Calculated properties

Within SevenNet-l3i5 (machine-learned potential), SrMnNiAs2 (I-4m2) is found to have a volume of 19.1 Å³/atom.
Within MACE-MPA-0 (machine-learned potential), Ti₃CoIr₂Rh₃Al₃ (#44) (remark: doubtful: it relaxed to a cell whose proportions differ from the given one's by over 8%) is found to have a volume of 14.0 Å³/atom.